Crystal; Space group; Case; Method; Remark; Effective mass of electrons [m_0]
tetragonal germanium(IV) sulfide; No. 122; +2% biaxial strain in the (100) plane, other dimensions held; MS0; doubtful; 0.97
rhombohedral Hg2Mg2PbTe5; No. 160; -; DFT-r2SCAN; -; 0.07